At the one-shot HSE06 on r²SCAN+rVV10 orbitals and geometries level, a free-standing HfO2 slab (parent phase: tetragonal P42/nmc, orientation: (112), cation layers: 8) (Miller indices referred to a 3.6 × 3.6 × 5.2 Å cell, 4 H2O adsorbed per 36 Å² surface cell on each side) (remark: not checked against measurements; it may have no barrier to the lower form; some molecules are loosely bound and turn easily; sensitive to the arrangement of H; only metastable; the k-mesh can miss a band edge) shows an energy from the valence band maximum to the vacuum level (average of both surfaces) of 7.12 eV, an electron affinity averaged over both surfaces of 0.59 eV and a computed band gap Eg (counting any surface states) of 6.5 eV. At the one-shot HSE06 on r²SCAN+rVV10 orbitals and geometries level, a free-standing (101) film of 3 cation layers cut from polar orthorhombic (Pca21) Hf0.5Zr0.5O2 (polar axis c, Hf and Zr in alternate planes, bare, faces named by its polarization as cut) (remark: not checked against measurements; the film left that phase as it relaxed, and what it became depends on the search; the k-mesh can miss a band edge) shows an ionization potential (IP) on the positive-polarization side of 7.86 eV, an ionization potential of the negatively polarized surface of 7.78 eV, an EA of the positively polarized surface of 2.78 eV, an EA of the negatively polarized surface of 2.71 eV and a computed band gap Eg (counting any surface states) of 5.1 eV.